Simulation summary

crystal & space group & method & remark & result \\
\hline
NdTiSbO6 & P-1 & r2SCAN & 4f moments left out & magnetic moment per atom 0.00 μB per atom \\
Cd2 Li3 O6 Sb1 & No. 70 & r2SCAN & - & modulus of elasticity in shear 53 GPa; E 135 GPa \\
yttrium hafnium nitride Y11Hf16N28 & No. 166 & r2SCAN & - & theoretical density 9.93 g/cc; E_coh 7.06 eV/atom; DOS at the Fermi level 0.208 per eV per atom \\
B8 Bi1 Sc3 Ta2 Tl1 & No. 156 & r2SCAN & - & magnetic moment per atom 0.00 μB per atom \\